Calculated properties

MACE-MPA-0 (machine-learned potential) run on tetragonal TaNi₆Zn [P4/mmm], Nb at the Ta position (Nb_Ta), on 1 of 4 sublattice sites finished: substitution energy = 0.33 eV
HSE06 hybrid DFT run on tetragonal Ru₅Sn₇ [I4mm], Si at the Sn position (Si_Sn) (site 3 of 3), on 1 of 21 sublattice sites (remark: doubtful: it includes the strain energy of another functional's geometry) finished: substitution energy = -0.10 eV
SOGGA run on orthorhombic Mg₂RuH₄ [Cmcm], Na at the Mg position (Na_Mg), on 1 of 16 sublattice sites (remark: doubtful: it includes the strain energy of another functional's geometry) finished: substitution energy = 1.65 eV
DFT-LDA run on monoclinic LaNiAl [P2₁/c], Si at the Al position (Si_Al), on 1 of 8 sublattice sites (remark: doubtful: it includes the strain energy of another functional's geometry) finished: substitution energy = -0.71 eV
optB86b-vdW run on tetragonal ordered Hf₀.₇₅Zr₀.₂₅O₂ [I-42m], Bi at the Zr position (Bi_Zr), on 1 of 5 sublattice sites (remark: doubtful: it includes the strain energy of another functional's geometry) finished: substitution energy = 8.24 eV
r2SCAN meta-GGA run on orthorhombic MgZrNi₂Bi₂ [Fdd2], Nb at the Zr position (Nb_Zr), on 1 of 4 sublattice sites finished: substitution energy = 1.80 eV
vdW-DF2 run on orthorhombic Ti₃InN [Cmmm], As at the N position (As_N), on 1 of 6 sublattice sites (remark: doubtful: it includes the strain energy of another functional's geometry) finished: substitution energy = 3.87 eV
AM05 run on orthorhombic ordered LaGa₀.₅Al₂.₅ [Amm2], Si at the Ga position (Si_Ga), on 1 of 4 sublattice sites (remark: doubtful: it includes the strain energy of another functional's geometry) finished: substitution energy = -0.08 eV
PET-OMat-S (machine-learned potential) run on rhombohedral Sc₄PtZn₂Ga [R-3m], Ti at the Sc position (Ti_Sc) (8-fold site), on 1 of 16 sublattice sites finished: substitution energy = 0.68 eV
HSE06 hybrid DFT run on La2Cu2P3 [P-1], C substituting for P (8-fold site), 1 in 12 (remark: doubtful: it includes the strain energy of another functional's geometry) finished: substitution energy = 3.78 eV
r2SCAN+D3(BJ) run on HfSe3 [P21/m], Y substituting for Hf, 1 in 8 finished: substitution energy = -0.25 eV
SevenNet-l3i5 (machine-learned potential) run on CoPt3 [Pm-3m], Mn substituting for Co, 1 in 8 finished: substitution energy = -0.95 eV
r2SCAN meta-GGA run on Cu2ZnSnS4 [I-42m], Cd substituting for Cu, 1 in 10 finished: substitution energy = 0.37 eV
HSE06 hybrid DFT run on φ-AgIn₂, As at the In position (As_In), on 1 of 16 sublattice sites finished: substitution energy = 0.36 eV
MS-PBEl run on orthorhombic ZnCrAlS₄ [Imma], Ga at the Al position (Ga_Al), on 1 of 4 sublattice sites (remark: doubtful: it includes the strain energy of another functional's geometry) finished: substitution energy = 1.65 eV
PET-MAD-S 1.6 (machine-learned potential) run on Au2ZnAt4 [P-42m], In substituting for Zn, 1 in 4 finished: substitution energy = 0.50 eV
HSE06 hybrid DFT run on tetragonal Hf₃Si₂ [P4/mbm], Al at the Si position (Al_Si), on 1 of 12 sublattice sites finished: substitution energy = 1.31 eV
r2SCAN+rVV10 run on 2H-molybdenum(IV) telluride, Y at the Mo position (Y_Mo), on 1 of 8 sublattice sites finished: substitution energy = -0.40 eV
r2SCAN+SOC run on Ga4Al4N7P [Pm], Si substituting for Al (site 1 of 4), 1 in 8 (remark: doubtful: it includes the strain energy of another functional's geometry) finished: substitution energy = 2.12 eV
HSE06 hybrid DFT run on hexagonal Co₂Al₅ [P6₃/mmc], Sn at the Co position (Sn_Co) (12-fold site), on 1 of 8 sublattice sites (remark: doubtful: it includes the strain energy of another functional's geometry) finished: substitution energy = 3.92 eV
r2SCAN meta-GGA run on tetragonal Ba₂AuTe₂F₂ [P-4m2], I at the Te position (I_Te), on 1 of 8 sublattice sites finished: substitution energy = -1.37 eV
r2SCAN meta-GGA run on MgLaPt [P4/nmm], Au substituting for Pt, 1 in 8 finished: substitution energy = 0.84 eV
GGA-PBEsol run on tetragonal CrGaAl₂ [I4/mmm], Co at the Cr position (Co_Cr), on 1 of 8 sublattice sites finished: substitution energy = 0.12 eV
GGA-PBEsol run on trigonal ordered Cd₀.₂₅Zn₀.₇₅S₀.₆₂₅Te₀.₃₇₅ [P3m1], Al at the Zn position (Al_Zn) (site 5 of 6), on 1 of 18 sublattice sites finished: substitution energy = 0.77 eV
BEEF-vdW run on trigonal In₂Ga₄AsSb₅ [P3m1], Bi at the Sb position (Bi_Sb) (site 3 of 5), on 1 of 15 sublattice sites (remark: doubtful: it includes the strain energy of another functional's geometry) finished: substitution energy = 0.45 eV
GGA-PBEsol run on trigonal Ti₃Cr₃CN₅ [P3m1], P at the N position (P_N) (site 1 of 5), on 1 of 20 sublattice sites (remark: not the ground state) finished: substitution energy = 4.35 eV
SOGGA11 run on chalcopyrite CuInS2 [I-42d], Ru substituting for In, 1 in 8 (remark: doubtful: it includes the strain energy of another functional's geometry) finished: substitution energy = 1.98 eV
SevenNet-0 (machine-learned potential) run on La2BiO2 [I4/mmm], Se substituting for O, 1 in 10 finished: substitution energy = 4.85 eV
GGA-PBEsol run on L12 PtNi3 [Pm-3m], Li substituting for Ni, 1 in 24 finished: substitution energy = -0.36 eV
r2SCAN+D3(BJ)-ATM run on monoclinic K₂Cd₂STe₂ [C2/m], Cl at the S position (Cl_S), on 1 of 4 sublattice sites finished: substitution energy = 0.24 eV
r2SCAN+rVV10 run on trigonal PbZnS₂ [P3m1], Cl at the S position (Cl_S) (site 4 of 4), on 1 of 16 sublattice sites finished: substitution energy = 0.01 eV
GGA-PBEsol run on trigonal SrFeCr₂O₈ [P-3], F at the O position (F_O) (1-fold site), on 1 of 24 sublattice sites (remark: doubtful) finished: substitution energy = -0.80 eV